Relaxed structures from a DFT study of the gas-phase addition Mo((CH3)3CN)2(N(CH3)2)2 + HCl → Mo((CH3)3CNH)((CH3)3CN)(N(CH3)2)2Cl

They can include metastable forms and fragments. Learned potentials proposed many of the starting structures.

A free molecule (12 C, 1 Cl, 31 H, 1 Mo and 4 N atoms, singlet), relaxed in ωB97X-D3(BJ):
49
pbc="F F F"
Mo -0.474 -0.008 -0.673
C 0.401 3.735 0.98
H 0.683 4.266 0.057
H 0.754 4.328 1.84
H -0.698 3.683 1.022
C 1.005 2.321 0.994
C 0.612 1.607 2.289
H -0.471 1.639 2.458
H 1.104 2.097 3.144
H 0.925 0.552 2.265
C 2.538 2.415 0.927
H 2.857 2.915 -0.002
H 2.984 1.409 0.939
H 2.939 2.989 1.778
N 0.552 1.597 -0.205
H 1.122 1.866 -0.997
C 0.894 -3.366 1.063
H 0.806 -2.779 1.991
H 1.664 -4.137 1.218
H -0.067 -3.867 0.87
C 1.288 -2.468 -0.116
C 2.573 -1.689 0.188
H 2.45 -1.094 1.106
H 2.802 -1.006 -0.643
H 3.416 -2.384 0.33
C 1.436 -3.284 -1.407
H 2.269 -3.998 -1.31
H 0.513 -3.846 -1.615
H 1.635 -2.61 -2.253
N 0.21 -1.523 -0.347
C -2.055 -1.431 -2.783
H -3.084 -1.455 -3.185
H -1.916 -2.302 -2.131
H -1.346 -1.506 -3.63
N -1.835 -0.205 -2.04
C -2.123 0.987 -2.82
H -3.199 1.037 -3.065
H -1.533 0.999 -3.754
H -1.86 1.897 -2.257
C -2.624 1.258 0.777
H -3.616 0.877 0.467
H -2.31 2.02 0.048
H -2.733 1.76 1.756
N -1.661 0.178 0.839
C -1.91 -0.741 1.926
H -1.201 -1.576 1.888
H -2.937 -1.15 1.865
H -1.81 -0.238 2.907
Cl 1.03 0.233 -2.698
